Calculations on TiTa$_{2}$AlC$_{2}$ (space group P6$_{3}$/mmc, no. 194) with DFT (r2SCAN) yield a λ$_{dip}$ (reflectance) of 440 nm and a reflectivity at the dip of 45 %.